First-principles data

Within r2SCAN meta-GGA, Fe3Pd4 (space group C2/m) is found to have a magnetic moment of 1.51 μB per atom.
Within r2SCAN meta-GGA, the scandium hafnium nitride ScHf5N3 (space group C2/m) is found to have a magnetic moment of 0.00 μB per atom.
In8Se (space group I4/mmm) was studied in HSE06+D3, where its magnetic moment equals 0.00 μB per atom.
Within r2SCAN meta-GGA, the lanthanum titanium nitride La3Ti2N6 (space group I4/mmm) is found to have a magnetic moment of 0.00 μB per atom.
Within r²SCAN+rVV10, Zr5Ge2Bi2 (space group Cmce) is found to have a magnetic moment of 0.00 μB per atom.
LiAl(CN2)2 (space group Pbcn) was studied in r2SCAN meta-GGA, where its magnetic moment equals 0.00 μB per atom.
Within r2SCAN meta-GGA, Ca2LaGeN (space group P4/mmm) is found to have a magnetic moment of 0.00 μB per atom.
mullite-type Bi2Al4O9 was studied in r²SCAN+rVV10, where its magnetic moment equals 0.00 μB per atom.
In4SbP3 (space group P-43m) was studied in r²SCAN+rVV10, where its magnetic moment equals 0.00 μB per atom.
La2O2(O2) (space group C2/m) was studied in r²SCANh, where its magnetic moment equals 0.00 μB per atom.
orthorhombic Ni2Si was studied in r2SCAN meta-GGA, where its magnetic moment equals 0.00 μB per atom.
the mercury zinc telluride HgZn2Te3 (space group Imm2) was studied in HSE06 hybrid DFT, where its magnetic moment equals 0.00 μB per atom.